Calculated properties

| Compound | Symmetry | Functional | Remark | ΔHf [eV atom⁻¹] | experimental value |
|---|---|---|---|---|---|
| ScLaInAlO6 | No. 146 | SevenNet-l3i5 (machine-learned potential) | - | -2.84 | - |
| HfGe2SiO8 | No. 47 | DFT (PBEsol) | - | -2.37 | - |
| In4GaAsSb4 | No. 166 | PET-OMAD-S (machine-learned potential) | - | 0.00 | - |
| Sr3Hf3Al16 | No. 12 | DFT (PBE) | - | -0.17 | - |
| tetragonal hafnium(IV) oxide | - | DFT (PBE) | - | -3.41 | HfO2 (monoclinic, P21/c): formation enthalpy = -1113 kJ/mol, or -3.845 eV/atom (298 K) |
| hafnium oxysulfide (HfOS) | No. 216 | DFT (r2SCAN) | doubtful: it includes the strain energy of another functional's geometry | -2.05 | - |
| PtCo2Ni | P3m1 | PET-OMat-S (machine-learned potential) | - | 0.01 | - |
| BaAu4P2 | No. 166 | MACE-MPA-0 (machine-learned potential) | - | -0.23 | - |